KLaNbRuO6 (space group F-43m), +1.5% uniaxial strain along [111]
functional: PBEsol
unit cell dimension a: 7.904 Å
mass density: 6.295 g cm⁻³
mean NN distance: 2.115 Å
d_min(Nb–first shell): 1.960 Å
maximum first-shell Nb–neighbour separation r_max: 1.979 Å
average transverse strain: -0.398 %